Calculated properties

Cu2O (Pn-3m), N on O's site next to N on O's site, charge -1, D2d symmetry, local vibrational mode: the highest of 3, 2-fold degenerate; RPBE at r2SCAN's lattice (remark: its lab check passed, but had no case like this); mode frequency (harmonic): 709 cm-1
c-Si, nearest-neighbor N_Si–V_Si pair, total magnetic moment 0 μB for q = +1 and 1 μB for q = 0; DFT-r2SCAN (remark: the carrier changes its orbital on the way; a real capture probably passes through an excited state; such barriers missed their lab check, and real ones can be far lower); activation barrier for capture of an electron at charge +1, Marcus model: 0.56 eV; classical h⁺ capture barrier (CCD curve crossing, q_initial = 0): 0.02 eV; non-radiative hole-capture barrier by Marcus theory, starting from charge state 0: 0.01 eV
InGaZnO₄ (amorphous, low density, 5.24 g/cm³), Zn atom (neighbours O at 1.93, 1.95 and 2.03 Å; H at 1.85 Å; nearest metal In at 2.96 Å; 1.85 Å from the defect) at an O vacancy holding one H (charge +1; as H on metal; the missing O was bonded to 1 In and 2 Zn; nearest metals In at 1.9 Å, Zn at 2.2 Å, Zn at 2.3 Å, Zn at 3.3 Å and In at 4.1 Å); LAK ΔSCF on r2SCAN geometries (remark: not checked against measurements; a learned potential made the glass; includes a lasting rearrangement of the glass; without the cell's charged background, about 0.2 eV higher per unit of positive charge); EB(Zn 2p) − ⟨EB(Zn 2p, defect-free film)⟩: 0.12 eV
α-quartz SiO₂, nearest-neighbor B_Si–S_O pair, charge -1, C1 symmetry, local vibrational mode: the highest of 2, in a phonon gap; HSE06 at r2SCAN's lattice (remark: its lab check passed, but had no case like this); mode frequency (harmonic): 941 cm-1
the gas-phase dissociative electron attachment e⁻ + AlMe2(iBu) → AlMe2 + iBu⁻; PBE0-D3(BJ)//ωB97X-D3(BJ) (remark: not checked against measurements); reaction threshold energy from thermochemistry at 0 K: 3.26 eV
dissociative electron attachment to gas-phase GeH₂(OH) yielding H⁻ and GeH(OH); B2GP-PLYP-D3(BJ)//ωB97X-D3(BJ) (remark: not checked against measurements); reaction threshold energy from thermochemistry at 0 K: 1.24 eV
gas-phase dissociation SnMe3(tBu) → SnMe2(tBu) + CH3; ωB97M-V//ωB97X-D3(BJ) (remark: not checked against measurements); bond dissociation energy at 0 K: 2.98 eV
gas-phase dissociation Co(CO)2(NO)(CNMe) → Co(CO)2(CNMe) + NO, CNMe: methyl isocyanide; PBE0-D3(BJ)//ωB97X-D3(BJ) (remark: not checked against measurements); bond dissociation energy at 0 K: 1.86 eV
amorphous In-Ga-Zn-O (In:Ga:Zn = 3:2:1), H atom (neighbours Ga at 1.91 Å (which has 4 O), In at 2.43 Å (4 O); nearest O at 2.13 and 2.41 Å) with the most spin in its sphere at interstitial H (charge 0; as H on metal; nearest metals Ga at 1.9 Å, In at 2.4 Å, In at 2.5 Å, In at 2.6 Å and Ga at 2.9 Å); DFT-r2SCAN (remark: a learned potential made the glass; this form is never the stable one in HSE06); site-projected s spin magnetisation (PAW sphere): 0.272 electrons
amorphous Si₃N₄ with 4.3 NH₂ and 4.3 NH per 100 Å² of surface, reaction [CHO2]* + HfCl4 → Cl* + [CHO2]HfCl3 at a full inhibitor layer of HCOOH (bound by HCOOH + NH2* → CHO2* + NH3; 4.3 per nm²), cell footprint 1.16 nm²; ωB97M-V//r2SCAN+rVV10 (remark: not checked against measurements; its edge-sharing tetrahedra may be unusually reactive; one patch of a glass that a learned potential made; the slab has a lower form); ΔETS (vs. separated reactants): 0.30 eV; Ea from the adsorbed state: 2.07 eV; reaction energy with the products still adsorbed, referenced to the separated reactants: -0.91 eV; reaction energy including product desorption, relative to the separated reactants: 0.23 eV
fcc Rh(111) junction with an O areal density of 14.2 × 10¹⁸ m⁻² between the two Rh leads, written from bottom to top, close-packed rows parallel, upper lead a twin of the lower; DFT-PBEsol (remark: the same calculation in r2SCAN missed its lab check; an idealized interface; a lower structure may exist); W_sep (weakest cleavage plane): 1.17 J m-2
bare Ag(111) following chlorine adsorption, 20.8 × 10¹⁴ cm⁻² Cl added, reaction Cl(g) → Cl(surface), simulation cell with a 0.86 nm² cross-section parallel to the surface; rev-vdW-DF2//r2SCAN+rVV10 (remark: r2SCAN+rVV10 missed its lab check; a rebuilt layer, which a real surface needn't reach); integral reaction energy at this coverage, averaged from zero coverage: -2.54 eV